Calculated properties

compound	case	theory	remark	result
α-cristobalite SiO2(101) with 4.9 single silanols per nm²	C atom (in C2H5OSb; bonded to 2 H, O and C) of the adsorbed product of the step O-Sb(OEt)2* + H → O-Sb(OEt)* + EtOH (earlier: Sb(OEt)3 binds at O-H and loses OEt as EtOH), coverage 0.61 per nm²	HSE06 ΔSCF on r²SCAN+rVV10 geometries	its lab check passed, but had no case like this; the product may have lower forms; less sure, as electrons probably drifted into a level that the hole pulls down	core-level C 1s binding energy (from the vacuum level of the adsorbate-free surface, calibrated to one measured line) 291.45 eV
clean In-adatom InN(0001)-(2×2) surface	neutral B atom on In's site, 1.30 nm² cell	rev-vdW-DF2//r²SCAN+rVV10	r2SCAN+rVV10 missed its lab check; its electronic state is in doubt	segregation energy from the fifth atomic layer to the third atomic layer (negative if favourable) -0.36 eV
amorphous Ga-Zn oxide (Ga:Zn = 2:1)	O atom (bonded to 3 Ga; 3.96 Å from the defect) at an O vacancy with one H 3.4 Å away (charge +1; as H on metal; the missing O was bonded to 2 Ga and 1 Zn; the metals nearest to the vacant site are Ga at 1.7 Å, Ga at 2.0 Å, Zn at 2.1 Å, Ga at 3.3 Å and Zn at 3.4 Å)	LAK on r²SCAN geometries	such values missed their lab check; a learned potential made the glass	quadrupole coupling C_Q of ¹⁷O 5.85 MHz
amorphous multicomponent oxide with In, Ga and Zn cations in a mole ratio of 3:2:1	O atom (bonded to 1 In, 2 Ga and 1 Zn; 2.64 Å from the defect) at interstitial H (charge -1; as H on metal; nearest metals In at 1.8 Å, Ga at 1.9 Å, Ga at 2.3 Å, In at 2.6 Å and Ga at 3.7 Å)	r²SCAN	not checked against measurements; a learned potential made the glass; usually not the lowest form at this charge; includes a lasting rearrangement of the glass; without the cell's charged background, about 0.2 eV higher per unit of positive charge; with the core hole its sign may differ	initial-state O 1s binding-energy shift (relative to its element's mean in the defect-free film) 0.52 eV; initial-state O 1s binding-energy shift (relative to the same atom without the defect) 0.10 eV